DFT results

[HSE06] WSTe [F-43m], (001) surface, 5.1 Å film (remark: doubtful): calculated minimum direct band gap = 0.578 eV
[HSE06] BaSI [C2/m], (010) surface, 9.5 Å film: calculated minimum direct band gap = 2.584 eV
[HSE06] BaCF [C2/m], (010) facet, 6.5 Å thick film: calculated minimum direct band gap = 3.965 eV
[HISS] InGaS2 [C2/c], (010) surface, 11.9 Å film: calculated minimum direct band gap = 0.858 eV
[HSE06] CuLaSrSe₃ [P2₁/m], (010) facet, 8.2 Å thick film: calculated minimum direct band gap = 2.521 eV
[r2SCAN+rVV10] orthorhombic TlO₄Cl [Pnma], (100) facet, 9.3 Å thick film: calculated minimum direct band gap = 5.254 eV
[HSE06+D3] In₂Ca₂S₅ [P3̄m1], two-dimensional crystal, 1-layer slab: calculated minimum direct band gap = 1.924 eV, harmonic mean of the directional hole effective masses = 0.510 m0
[HSE12+SOC] BiCoO₃ (bismuth cobaltite) [Pnma], (001) facet, 10.6 Å thick film: calculated minimum direct band gap = 2.119 eV
[HSEsol] In₄CdSb₄S [R3m], (112̄0) facet, 4.5 Å thick film: calculated minimum direct band gap = 1.967 eV
[HISS] CaSrGe [P4/nmm]: calculated minimum direct band gap = 1.349 eV
[SCAN] MgSb2F8 [C2/m], sheet, 2 layers: calculated minimum direct band gap = 5.495 eV
[r2SCAN+SOC] InGa2Al2N5 [I4mm]: calculated minimum direct band gap = 2.425 eV
[HSE06+D3] MgCaP₂Se₆ [R3]: calculated minimum direct band gap = 3.166 eV
[HSE06] MgC₂ (magnesium acetylide) [P4₂/mnm], (100) facet, 3.9 Å thick film: calculated minimum direct band gap = 4.843 eV
[HSE06] Ba2PN3 [Cmcm], (110) surface, 10.9 Å film: calculated minimum direct band gap = 1.683 eV
[r2SCAN+D3(BJ)] HgSr₂AsSb [Cmc2₁]: calculated minimum direct band gap = 0.239 eV